First-principles data

With r²SCAN, we obtain for As_O (next to 1 Ti and 2 V) in VTiO4 (I41md) (1 in every 24 substituted) a substitution energy E_sub of 5.65 eV.

With optB88-vdW, we obtain for the (001) surface of Sr4RhAg (C2/c) (11.5 Å film) (remark: doubtful: it includes the strain energy of another functional's geometry) a surface energy of 0.80 J/m^2.

Calculations on a (110) thin film of Al3AuRu2 (around 11 Å in thickness, indices relative to the ordered structure's axes, outermost Al exchanged for In) with r²SCAN yield a D(E) averaged from about 0.2 eV below to about 0.2 eV above E_F of 0.535 states/eV per atom.

With PBEsol, we obtain for the (001) surface of SrSeO4 (I41/a) (9.1 Å film) a surface energy of 0.40 J/m^2.

Calculations on PtIr2Fe (I-4m2) with PBEsol yield a D(E) averaged from about 0.2 eV below to about 0.2 eV above E_F of 1.048 states/eV per atom, an average band velocity magnitude at E_F of 3.163 10⁵ m/s, a spin polarization P close to the Fermi level of -13.35 %, a Hill shear modulus of 151.8 GPa, an E_VRH of 388.3 GPa and a single-crystal elastic constant C11 of 429.1 GPa.

With r2SCAN+rVV10, we obtain for a (001)-oriented surface of CuNi2 (C2/c) (thickness t = 8.1 Å) a workfunction of 4.98 eV.

Calculations on Ag4Cl2IBr (I-4) with GFN1-xTB (tight binding) yield a theoretical bandgap of 2.66 eV.

With r²SCAN, we obtain for Li substituting for Ru in FeSi-type RuSi (P213) (1 in 16) a unit-cell parameter a of 4.695 Å, an average distance from the impurity site to the 13 nearest atoms of 2.666 Å and a relative change in volume per atom of -0.648 %.

Calculations on a nanosheet of SnHf2Se6 (C2/m) (1 ML) with optB88-vdW yield a ΔH_f of -0.94 eV atom⁻¹.

Calculations on Ga3InCu (P21/m) with BEEF-vdW yield a D(E) averaged from about 0.2 eV below to about 0.2 eV above E_F of 0.325 states/eV per atom.

Calculations on neutral H_i in WTa3 (R-3m) (32-atom cell, W-rich growth conditions) with MACE-MPA-0 (machine-learned potential) yield an energy of formation of -0.29 eV.

Calculations on neutral V_Ni (next to 6 Al, 2 Cu and 4 Ni) in Al2CuNi3 (Cmmm) (36-site supercell, all Δμ = 0 relative to the elemental phases) with PET-OMat-S (machine-learned potential) yield an energy of formation of 1.50 eV.

With HSE06, we obtain for a (110)-oriented surface of Sc3Te2S2 (C2/m) (thickness t = 10.7 Å) a workfunction of 4.13 eV.

With PBEsol, we obtain for a (100)-oriented surface of SnGaZnSb3 (Imm2) (thickness t = 8.8 Å) a surface energy of 0.53 J/m^2.

Calculations on a neutral Se vacancy (site 3 of 4) in NaTi5Se8 (C2/m) (28-atom cell) with r²SCAN yield a D(E) averaged from about 0.4 eV below to about 0.4 eV above E_F of 0.735 states/eV per atom.

With HSE06, we obtain for Zn2MgRb2Se4 (C2/m) a unit-cell parameter a of 15.85 Å, a b lattice parameter of 4.032 Å and a c of 7.954 Å.

Measurements on Bi3Te2S (P-3m1) find a = 4.316, c = 23.43 Å (sulphotsumoite). Calculations on Bi3Te2S (P-3m1) with r2SCAN+D3(BJ) yield a unit-cell parameter a of 4.324 Å and a c of 23.78 Å.

With SG4, we obtain for a (100)-oriented surface of AlZnCa6 (I4/mmm) (thickness t = 13.2 Å) a workfunction of 2.92 eV.

With SevenNet-l3i5 (machine-learned potential), we obtain for Al_Ga in GaCu3Sc2 (R-3m) (1 in every 4 substituted) a substitution energy E_sub of -0.11 eV.

With PBEsol, we obtain for Si_Ge in Ta2Ge (Pnma) (1 in every 8 substituted) a D(E) averaged from about 0.4 eV below to about 0.4 eV above E_F of 0.380 states/eV per atom.

With r2SCAN50, we obtain for ZnMnBaSe3 (Cmcm) (remark: not the ground state) a theoretical largest gap near E_F of 4.663 eV, a theoretical gap between the highest occupied and lowest unoccupied levels of 4.663 eV and a maximum site-projected spin moment of 4.648 Bohr magnetons.

Calculations on Cd_Si in ZrCo2Si2 (I4/mmm) (1 in every 10 substituted) with PBEsol yield a D(E) averaged from about 0.4 eV below to about 0.4 eV above E_F of 0.612 states/eV per atom.

Calculations on a (100)-oriented surface of Sn2Co (I4/mcm) (thickness t = 9.4 Å) with GAM (remark: doubtful: it includes the strain energy of another functional's geometry) yield a surface energy of 1.24 J/m^2.

With r2SCAN+D3(BJ), we obtain for Zr_Hf (site 3 of 4) in SnHf4S7Se3 (P3m1) (1 in every 12 substituted) a theoretical largest gap near E_F of 0.828 eV and a theoretical gap between the highest occupied and lowest unoccupied levels of 0.828 eV.